First-principles data

At the rev-vdW-DF2 level, the band of the O-H stretch of weakly hydrogen-bonded OH bonded to Si (the lower in wavenumber of 2 such; one mode per cell) at the reacting site before the step O-H* + BCl3 → O-BCl2* + HCl on α-cristobalite SiO2(101) with a single-silanol density of 4.9 nm⁻² (slab model with a cell area of 1.6 nm²) (remark: such values missed their lab check in r2SCAN+rVV10) shows a harmonic wavenumber of 3540 cm-1.